- Co8Ga3Li3Sn5Ta8 in R3m, No. 160: r2SCAN total magnetic moment per atom 0.0 μB/atom
- C7NTi8 in P4_332, No. 212: r2SCAN bulk modulus 269 GPa
- O8TlV3 in P2/c, No. 13: r2SCAN+rVV10 (remark: with most of the surface rearranged) area-averaged γ of the equilibrium crystal shape (ECS) 0.37 J/m², largest {hkl} Wulff area fraction 29 %, Wulff shape flatness 1.24, crystal elongation from the Wulff construction 1.32, sphericity of the Wulff shape 0.88, energy of formation of a 5 nm nanocrystal -2.251 eV atom⁻¹
- CdSiP2 in Pna21: r2SCAN+rVV10 calculated density 3.98 g cm⁻³, energy relative to competing phases -118 meV atom⁻¹, cohesive energy (E_coh) 3.59 eV atom⁻¹ [measured: CdSiP2 (chalcopyrite, I-42d): density = 3.97 g/cm³ (pycnometric)]
- GaN2TiV2 in P6_3/mmc, No. 194: r2SCAN calculated density 6.23 g cm⁻³, energy relative to competing phases 37 meV atom⁻¹, cohesive energy (E_coh) 5.62 eV atom⁻¹, DOS at the Fermi level 0.40 per eV per atom
- RuNbO4 in Pbcn: r2SCAN enthalpy of formation -2.1 eV atom⁻¹
- RhNbO4 in Pca21: HSE06 calculated lowest direct bandgap 2.77 eV, calculated band-gap energy (incl. SOC) 2.71 eV
- LiNO4Ta2 in Cmcm, No. 63: r2SCAN calculated density 7.45 g cm⁻³, energy relative to competing phases 73 meV atom⁻¹, cohesive energy (E_coh) 6.76 eV atom⁻¹
- O7Si2Tl2 in C2/m, No. 12: r2SCAN enthalpy of formation -2.0 eV atom⁻¹
- GaSb-I: r2SCAN enthalpy of formation -0.2 eV atom⁻¹ [measured: formation enthalpy = -42 kJ/mol (cubic)]
- CoMnO4 in C2/c: r2SCAN+U atomic volume 11 Å³/atom
- Ba2C3Ge2 in C2/m, No. 12: PBEsol calculated density 4.88 g cm⁻³, energy relative to competing phases 36 meV atom⁻¹, DOS at the Fermi level 0.38 per eV per atom
- AlGaTe3 (110) in Cc, No. 9: r2SCAN+rVV10 (remark: may be polar) surface energy γ 0.6 J/m²
- Cd2O5Te in Cmcm, No. 63: HSE06 atomic volume 14 Å³/atom
- K2Se2Zn in Ibam, No. 72: r2SCAN+rVV10 total magnetic moment per atom 0.0 μB/atom
- As32GdIn31 in P-43m, No. 215: r2SCAN+rVV10 (remark: the magnetic order is undecided) total magnetic moment per atom 0.1 μB/atom
- skutterudite As3Co: r2SCAN enthalpy of formation -0.3 eV atom⁻¹
- Cu2OSc6 (11-2) in P2_1/c, No. 14: r2SCAN+rVV10 surface energy γ 1.8 J/m²
- As4H4S6 in P-1, No. 2: HSE06 calculated lowest direct bandgap 2.89 eV
- CoNa3Pt2Sn3 in P-62m, No. 189: r2SCAN+rVV10 max. atomic moment 1.49 μB, saturation magnetic polarisation Js 0.00 T, magnitude of the spin polarization at the Fermi level 0.00 %, ferromagnetic stabilization energy relative to the lowest competing magnetic order -122 meV per magnetic atom
- Ta5Hg in C2/m: r2SCAN bulk modulus 164 GPa
- BiO2 in Pna2_1, No. 33: r2SCAN calculated density 9.00 g cm⁻³, energy relative to competing phases 0 meV atom⁻¹, cohesive energy (E_coh) 3.75 eV atom⁻¹
- Ba2HgWO6 in I4/m: HSE06 calculated lowest direct bandgap 3.75 eV, calculated band-gap energy (incl. SOC) 3.27 eV
- CuIr4O18Sr5 in P1, No. 1: r2SCAN bulk modulus 71 GPa